Within HSE06, HfSSe2 (P2_1/m, no. 11) is found to have an E_f of -1.24 eV per atom.
Within r²SCAN+rVV10, the (103) AgBaFSe surface (P4/nmm, no. 129) is found to have a surface energy per unit area of 0.75 J/m².
Within r²SCAN+rVV10, Al3Ca2Ge (Cm, no. 8) is found to have a volume of 21.9 Å³ per atom.
PbSiTe2 (Pm) was studied in Boltzmann equation in r²SCAN+rVV10, where its coherence fraction κ_C/(κ_P + κ_C) at 300 K from r2SCAN BTE calculations equals 5.70 %, its κ_L,max/κ_L,min at 300 K (r2SCAN, BTE) equals 2.34, its 300 K lattice thermal conductivity (LTC) in the lowest-κ direction from r2SCAN Boltzmann transport calculations equals 0.94 W/m-K, its ⟨Γ/ω⟩ (phonon BTE, r2SCAN, 300 K) equals 4.36 % and its direction-averaged lattice thermal conductivity κ_L at 300 K from dispersion-corrected r2SCAN equals 1.52 W/m-K.
Ra4OF6 (P42/nmc) was studied in HSE06, where its computed energy band gap equals 4.16 eV.
Pd2Y5 (C2/c, no. 15) was studied in r²SCAN, where its ρ equals 5.65 g/cm3, its E_compound − E_competing phases equals 11 meV/atom, its cohesive energy (E_coh) equals 4.66 eV per atom and its electronic DOS g(E_F) equals 1.17 per eV per atom.
Li8Nb7O24Ta (R3, no. 146) was studied in HSE06, where its magnetic moment per atom equals 0.00 μB per atom.
Within r²SCANh, Ba2O10RbTa3 (P4/mmm, no. 123) is found to have a magnetic moment per atom of 0.00 μB per atom.
Mn2NiO24P6V3 (R3, no. 146) was studied in r²SCAN+U, where its Λ_50 (r2SCAN+U phonon BTE, 300 K) equals 37.6 nm and its relative weight of four-phonon processes in the scattering of heat-conducting phonons at 300 K (r2SCAN+U Boltzmann transport) equals 11.5 %.
Dy6OPt2 (P2_1/c, no. 14) was studied in r²SCAN (remark: 4f moments left out; the magnetic order is undecided), where its max. atomic moment equals 0.02 μB, its μ_0M_s equals 0.03 T and its magnitude of the spin polarisation of the Fermi-level density of states equals 2 %.
OV8 (P4_2/mnm, no. 136) was studied in r²SCAN, quasi-harmonic to first order, where its mean linear thermal expansion coefficient at 300 K from r2SCAN equals 6.9 ppm/K, its r²SCAN mean coefficient of linear thermal expansion (CLTE) between 300 and 1000 K equals 7.9 ppm/K, its r2SCAN Grüneisen parameter γ at 300 K equals 1.45 and its constant-volume thermal pressure coefficient at 300 K from the r2SCAN functional equals 4.30 MPa/K.
Within r²SCAN, Ni3Rh5 (Cmmm, no. 65) is found to have a volume of 12.8 Å³ per atom.